According to r²SCAN+rVV10, a free-standing (011) film of 8 cation layers cut from monoclinic (P21/c) ZrO2 (with 3 NH3 taken up on each face per 38 Å² cell) (remark: not checked against measurements) has a mean bond length of NH2 bound to 1 cation (at the surface) of 2.20 Å, a mean Bader charge of NH2 bound to 1 cation (at the surface) of -0.67 e, a mean bond length of NH3 bound to 1 cation (at the surface) of 2.43 Å, a mean Bader charge of NH3 bound to 1 cation (at the surface) of 0.02 e, a mean bond length of O bound to 3 cations (at the surface) of 2.12 Å and a mean Bader charge of O bound to 3 cations (at the surface) of -1.32 e.

According to r²SCAN+rVV10, a free-standing (100) film of 8 cation layers cut from tetragonal (P42/nmc) HfO2 (indexed on a 3.6 × 3.6 × 5.2 Å cell, with 3 NH3 taken up on each face per 37 Å² cell) (remark: not checked against measurements; some molecules are loosely bound and turn easily; sensitive to the arrangement of H) has a mean bond length of NH2 bound to 1 cation (at the face with the lower vacuum level) of 2.14 Å, a mean Bader charge of NH2 bound to 1 cation (at the face with the lower vacuum level) of -0.66 e, a mean Bader charge of NH3 bound to no cations (at the face with the lower vacuum level) of -0.01 e, a mean bond length of NH3 bound to 1 cation (at the face with the lower vacuum level) of 2.31 Å, a mean Bader charge of NH3 bound to 1 cation (at the face with the lower vacuum level) of 0.05 e and a mean bond length of O bound to 3 cations (at the face with the lower vacuum level) of 2.10 Å.